Crystal  Symmetry  System  Method  Remark  Result
wurtzite magnesia  -  +3% shear deformation between [11-20] and [1-100]  MACE-MPA-0 (machine-learned potential)  -  energy relative to the unstrained cell 1.743 meV/atom; shear stress 1.534 GPa
hexagonal boron nitride  -  under uniaxial strain of -0.8% in the [1-100] direction  rev-vdW-DF2  -  energy relative to the unstrained cell 1.574 meV/atom; uniaxial stress, positive in tension -6.803 GPa
Ge2As2Te5  P-3m1  under uniaxial strain of +1.5% in the [11-20] direction, other dimensions fixed  DFT-LDA  -  energy relative to the unstrained cell 1.926 meV/atom; uniaxial stress, positive in tension 1.631 GPa
TaMo  Cmmm  (100)-plane biaxial strain: +1.5%  EAM (force field)  -  energy relative to the unstrained cell 7.584 meV/atom; mean in-plane stress, positive in tension 4.838 GPa
Pt  Fm-3m  -0.8% biaxial strain in the (001) plane  GFN1-xTB (tight binding)  -  energy relative to the unstrained cell 0.349 meV/atom; mean in-plane stress, positive in tension -0.494 GPa
Pd3Ag3Sn2  Pmm2  (001)-plane biaxial strain: +1%  DFT (PBE)  doubtful  energy relative to the unstrained cell 1.235 meV/atom
Ba2Cd2BiAsF2  P4mm  (001)-plane biaxial strain: -0.5%  PET-MAD-S 1.6+D3(BJ) (machine-learned potential)  -  energy relative to the unstrained cell 0.252 meV/atom; mean in-plane stress, positive in tension -0.342 GPa
Mn6AuGaC2  P4/mmm  (100)-plane biaxial strain: +1%  PW91  doubtful: it includes the strain energy of another functional's geometry  energy relative to the unstrained cell 1.218 meV/atom